First-principles data

DFT-PBEsol predicts that NaBH3 (P-1) has an electron effective mass of 0.66 m_e.
SCAN gives Zn2SiO4 (I-42m) an electron effective mass of 0.36 m_e.
DFT-PBEsol gives BaSrPbF6 (Imm2) an electron effective mass of 0.90 m_e.
TASK gives copper aluminum ditelluride (Pm) an electron effective mass of 0.62 m_e.
HSE06+D3(BJ) predicts that SnTeS4 (Pmn2_1) (remark: doubtful) has an electron effective mass of 0.25 m_e.
DFT-r2SCAN gives NaAlPo2 (I4/mcm) an electron effective mass of 0.27 m_e.
N12-SX predicts that Cd2STe (I-42d) has an electron effective mass of 0.13 m_e.
DFT-r2SCAN predicts that Cs2Rh2SeS3 (Cm) (remark: doubtful) has an electron effective mass of 0.41 m_e.